[r²SCAN] (110)-oriented Zr₃Au surface in P4/mmm, #123, 6.8 Å thick film: density of states N(E) averaged over approximately EF ± 0.2 eV = 1.305 states/eV per atom
[HSE06] Cs₂CaZn₂Se₂S₂ in C2/m, #12: cell volume per atom = 28.6 Å³/atom
[rVV10] VPtSSe₃ in Cm, #8, isolated sheet, number of layers: 1: max. atomic spin moment ms = 1.056 μ_B
[r²SCAN] TaCo2Al in Fm-3m, Zn substituting for Co, 1 in 16: net magnetic moment of the simulation cell (spin only) = 15 μ_B, max. atomic spin moment ms = 1.237 μ_B
[PBEsol] ZrMnPt2 in I4/mmm: computed band gap = 0.00 eV
[PET-MAD-S 1.6 (machine-learned potential)] BaMgAg2In in I-4m2: formation enthalpy = -0.32 eV atom⁻¹
[rVV10] WTiMo₂S₈ in Pmm2, #25, neutral interstitial Mo, calculated in a cell of 24 atoms (remark: doubtful: the cells may differ in a second way, such as a distortion that only some of them made, so their differences needn't come from the stated change): density of states N(E) averaged over approximately EF ± 0.4 eV = 0.362 states/eV per atom
[SCAN+rVV10] (110)-oriented MoIr surface in P4/mmm, #123, 7.7 Å thick film: density of states N(E) averaged over approximately EF ± 0.2 eV = 0.904 states/eV per atom